With r2SCAN with HSE06's shift, we obtain for a-Si₇₇C₁₆H₇ (2.175 g/cm3) (remark: a learned potential made the glass; this method failed a lab check: refractive index) an index of refraction at 633 nm of 3.551.
Calculations on amorphous 56.5SnO₂–38.7ZnO–4.7In₂O₃ (mol%) with r2SCAN with HSE06's shift (remark: a learned potential made the glass) yield an index of refraction at 633 nm of 2.086.
Calculations on amorphous 47.2ZnO–28.7MgO–21.5HfO₂–2.6In₂O₃ (mol%) with r2SCAN with HSE06's shift (remark: a learned potential made the glass) yield an index of refraction at 633 nm of 1.940.
With r2SCAN with HSE06's shift, we obtain for amorphous In67Sn33 oxide (remark: a learned potential made the glass) an index of refraction at 633 nm of 2.125.
With r2SCAN with HSE06's shift, we obtain for amorphous 59.8ZnO–8.7In₂O₃–16.3SnO₂–15.2SiO₂ (mol%) (remark: a learned potential made the glass) an index of refraction at 633 nm of 1.946.
Calculations on amorphous 72ZnO–18SnO₂–10HfO₂ (mol%) with r2SCAN with HSE06's shift (remark: a learned potential made the glass) yield an index of refraction at 633 nm of 2.036.
With r2SCAN with HSE06's shift, we obtain for amorphous 57.6ZnO–13.5Ga₂O₃–24.7SnO₂–4.1In₂O₃ (mol%) (remark: a learned potential made the glass) an index of refraction at 633 nm of 2.038.
Calculations on amorphous 42In₂O₃–47.3ZnO–10.7Al₂O₃ (mol%) with r2SCAN with HSE06's shift (remark: a learned potential made the glass) yield an index of refraction at 633 nm of 2.056.
With r2SCAN with HSE06's shift, we obtain for a-Si₅₁C₂₁N₁₅H₁₃ (2.253 g/cm3) (remark: a learned potential made the glass; this method failed a lab check: refractive index) an index of refraction at 633 nm of 2.764.
Calculations on amorphous 53.3ZnO–21.2In₂O₃–25.5SiO₂ (mol%) with r2SCAN with HSE06's shift (remark: a learned potential made the glass) yield an index of refraction at 633 nm of 1.927.
Calculations on amorphous In49Sn36Ga15 oxide with r2SCAN with HSE06's shift (remark: a learned potential made the glass) yield an index of refraction at 633 nm of 2.098.
With r2SCAN with HSE06's shift, we obtain for amorphous B63N20H17 at 2.378 g/cm³ (remark: a learned potential made the glass; this method failed a lab check: refractive index) an index of refraction at 633 nm of 2.628.
With r2SCAN with HSE06's shift, we obtain for amorphous Ga66Zn18In8Sn8 oxide (remark: a learned potential made the glass) an index of refraction at 633 nm of 1.949.
With r2SCAN with HSE06's shift, we obtain for a-Si₅₇H₃₅C₈ (2.213 g/cm3) (remark: a learned potential made the glass; this method failed a lab check: refractive index) an index of refraction at 633 nm of 3.520.
With r2SCAN with HSE06's shift, we obtain for amorphous 69.1ZnO–10.9In₂O₃–10.3Ga₂O₃–9.7SnO₂ (mol%) (remark: a learned potential made the glass) an index of refraction at 633 nm of 2.055.
Calculations on amorphous 70.1SnO₂–29.9In₂O₃ (mol%) with r2SCAN with HSE06's shift (remark: a learned potential made the glass) yield an index of refraction at 633 nm of 2.116.
With r2SCAN with HSE06's shift, we obtain for amorphous Zn51In31Al18 oxide (remark: a learned potential made the glass) an index of refraction at 633 nm of 2.003.
Calculations on amorphous 56.2In₂O₃–29.7SiO₂–14.1ZnO (mol%) with r2SCAN with HSE06's shift (remark: a learned potential made the glass) yield an index of refraction at 633 nm of 1.958.
Calculations on amorphous 21.1In₂O₃–19.7Al₂O₃–33.8SnO₂–25.4ZnO (mol%) with r2SCAN with HSE06's shift (remark: a learned potential made the glass) yield an index of refraction at 633 nm of 1.968.
Calculations on amorphous In69Ga31 oxide with r2SCAN with HSE06's shift (remark: a learned potential made the glass) yield an index of refraction at 633 nm of 2.068.
With r2SCAN with HSE06's shift, we obtain for a-B₆₀H₃₄Si₆ (1.976 g/cm3) (remark: a learned potential made the glass; this method failed a lab check: refractive index) an index of refraction at 633 nm of 2.897.
With r2SCAN with HSE06's shift, we obtain for amorphous 71.8SnO₂–28.2In₂O₃ (mol%) (remark: a learned potential made the glass) an index of refraction at 633 nm of 2.094.
Calculations on amorphous 79.1ZnO–7In₂O₃–13.9WO₃ (mol%) with r2SCAN with HSE06's shift (remark: a learned potential made the glass) yield an index of refraction at 633 nm of 2.050.
Calculations on amorphous 75ZnO–16SnO₂–9GeO₂ (mol%) with r2SCAN with HSE06's shift (remark: a learned potential made the glass) yield an index of refraction at 633 nm of 2.028.